Simulation summary

| formula | symmetry | system | method | specific surface energy [J m-2] |
|---|---|---|---|---|
| Hf2GaAl | P21/c | (10-1) surface | r2SCAN | 1.74 |
| monoclinic Sr3BaGe2 | P21/m | (10-1) face | r2SCAN | 0.60 |